TiTaVO₆ (space group P4₂nm, no. 102) by HSE06, on the structure from r2SCAN, of the electrons alone, at long wavelengths -> refractive index anisotropy (Δn) 0.122, refraction index 2.339